{"compound": "Cu2Cd", "space_group": "P63/mmc", "system": "+1% uniaxial strain along [11-20]", "method": "PET-OMat-S (machine-learned potential)", "elastic strain energy [meV per atom]": 0.346, "stress along the uniaxial loading direction (positive for tension) [GPa]": 0.735}
{"compound": "InGa5N6", "space_group": "No. 146", "system": "+1.6% biaxial strain in the (11-20) plane, other dimensions held", "method": "GFN1-xTB (tight binding)", "elastic strain energy [meV per atom]": 4.746, "average in-plane stress (σxx + σyy)/2 (tensile > 0) [GPa]": 3.379}
{"compound": "TiVO4", "system": "atomically thin sheet, -0.8% biaxial strain in its plane", "method": "SevenNet-0 (machine-learned potential)", "elastic strain energy [meV per atom]": 1.539, "mean normal membrane stress (tension positive) [N/m]": -1.211}
{"compound": "MgSn2O3", "space_group": "No. 11", "system": "-1.2% uniaxial strain along [010]", "method": "PBE+D3(BJ)", "elastic strain energy [meV per atom]": 0.335, "stress along the uniaxial loading direction (positive for tension) [GPa]": -0.531}
{"compound": "Y3Au3Sb4", "space_group": "No. 220", "system": "+1.2% biaxial strain in the (001) plane", "method": "PET-MAD-S 1.6 (machine-learned potential)", "elastic strain energy [meV per atom]": 2.747, "average in-plane stress (σxx + σyy)/2 (tensile > 0) [GPa]": 1.521}
{"compound": "GeSiN2O", "space_group": "No. 9", "system": "-3% biaxial strain in the (001) plane", "method": "PET-OMAD-S (machine-learned potential)", "elastic strain energy [meV per atom]": 15.24, "average in-plane stress (σxx + σyy)/2 (tensile > 0) [GPa]": -6.369}
{"compound": "MnFe2Al", "space_group": "No. 139", "system": "+1% biaxial strain in the (100) plane", "method": "PET-OMat-S (machine-learned potential)", "elastic strain energy [meV per atom]": 2.975, "average in-plane stress (σxx + σyy)/2 (tensile > 0) [GPa]": 4.059}
{"compound": "Na2LiF3", "space_group": "No. 164", "system": "+1% biaxial strain in the (0001) plane", "method": "PET-OMAD-S (machine-learned potential)", "elastic strain energy [meV per atom]": 0.718, "average in-plane stress (σxx + σyy)/2 (tensile > 0) [GPa]": 1.034}